Compound; Space group; System; Theory; Remark; Highest Γ-point phonon frequency [cm^-1]
Cu4MgP2; P42/mnm; -1.6% (001) biaxial strain; PBEsol; without LO-TO splitting; 379